Computed values

A Si dangling bond (backed by three Si, a centre of the Pb family) near the interface of (001) silicon with a Si2N2O overlayer (0.8 Å into the Si from interface 1, total charge 0, reaction: Si• + HF → Si-F + H) was studied in LC-ωPBE (remark: one path at one site in one model; an end point may not be fully relaxed; not checked against measurements), where its reaction energy at infinite separation of reactants and products equals 0.43 eV.
Within RPBE, an N(Al)3 dangling-bond defect near the Al0.25Ga0.75N(0001)/Al2O3 interface (1.1 Å into the Al0.25Ga0.75N from interface 2, the N face, (000-1), of Al0.25Ga0.75N against Al2O3, total charge 0, reaction: N• + H2 → N-H + H) (remark: one path at one site in one model; not checked against measurements) is found to have a reaction energy at infinite separation of reactants and products of 0.01 eV.
Within LC-ωPBE, Si dangling bond back-bonded to two Si and one O near the interface of the Hf0.5Zr0.5O2/SiO2/Si(001) stack (0.5 Å into the Si from interface 4, the lower (001) face of Si against SiO2, total charge 0, reaction: Si• + H2 → Si-H + H) (remark: one path at one site in one model; the same calculation in HSE06 missed its lab check) is found to have a reaction energy at infinite separation of reactants and products of 0.79 eV.
Within LC-ωPBE, a C dangling bond (three Si back bonds) near the interface of SiO2 with the polar faces of 4H-SiC (0.8 Å into the 4H-SiC from interface 2, the C face, (000-1), of 4H-SiC against SiO2, total charge 0, reaction: C• + HCl → C-Cl + H) (remark: one path at one site in one model; not checked against measurements) is found to have a reaction energy at infinite separation of reactants and products of 2.83 eV.
A Si dangling bond (backed by three Si, a centre of the Pb family) near the interface of HfO2/SiO2 on Si(110) (0.6 Å into the Si from interface 4, the lower (110) face of Si against SiO2, total charge 0, reaction: Si• + H2 → Si-H + H) was studied in DFT-r2SCAN (remark: one path at one site in one model; the same calculation in HSE06 missed its lab check), where its reaction energy at infinite separation of reactants and products equals 1.24 eV.
an O₂Si≡Si• centre near the SiO2/Si(110) interface (1.4 Å into the amorphous SiO2 from interface 1, total charge 0, reaction: Si• + H2 → Si-H + H) was studied in DFT-HSE06 (remark: one path at one site in one model; this method missed its lab check), where its reaction energy at infinite separation of reactants and products equals 0.72 eV.
Within DFT-HSE06, a Ga DB (Sb_2O back-bonded) near Al2O3/GaSb(001) with Ga termination (0.2 Å into the GaSb from interface 1, the upper cation-terminated (001) face of GaSb against Al2O3, total charge 0, reaction: Ga• + HF → Ga-F + H) (remark: one path at one site in one model; an end point may not be fully relaxed; not checked against measurements) is found to have a reaction energy at infinite separation of reactants and products of 0.79 eV.
a Ga dangling bond back-bonded to three N atoms near the HfO2/GaN(0001) interface (0.7 Å into the GaN from interface 1, the Ga face, (0001), of GaN against HfO2, total charge 0, reaction: Ga• + HF → Ga-F + H) was studied in RPBE (remark: one path at one site in one model; not checked against measurements), where its reaction energy at infinite separation of reactants and products equals 0.58 eV.
Within DFT-r2SCAN, a Ga DB (As_2O back-bonded) near Al2O3/GaAs(001) with Ga termination (0.5 Å into the GaAs from interface 2, the lower cation-terminated (001) face of GaAs against Al2O3, total charge 0, reaction: Ga• + HCl → Ga-Cl + H) (remark: one path at one site in one model; an end point may not be fully relaxed; may include a change elsewhere in the stack; not checked against measurements) is found to have a reaction energy at infinite separation of reactants and products of 0.77 eV.
Within RPBE, an As(Ga)3 dangling-bond defect near the GaAs(110)/HfO2 interface (1.2 Å into the GaAs from interface 2, the lower (110) face of GaAs against HfO2, total charge 0, reaction: As• + H2 → As-H + H) (remark: one path at one site in one model; not checked against measurements) is found to have a reaction energy at infinite separation of reactants and products of 1.89 eV.
Within RPBE, the As_2O≡Ga• defect near the interface of Al2O3 on cation-ended In0.5Ga0.5As(001) (0.5 Å into the In0.5Ga0.5As from interface 2, the lower cation-terminated (001) face of In0.5Ga0.5As against Al2O3, total charge 0, reaction: Ga• + HF → Ga-F + H) (remark: one path at one site in one model; not checked against measurements) is found to have a reaction energy at infinite separation of reactants and products of 1.00 eV.
threefold-coordinated Ge atom bonded to two Ge and one O, close to the GeO2/Ge(001) interface (0.9 Å into the Ge from interface 1, total charge 0, reaction: Ge-H + HCl → Ge-Cl + H2) was studied in DFT-r2SCAN (remark: one path at one site in one model; not checked against measurements), where its reaction energy at infinite separation of reactants and products equals 0.07 eV.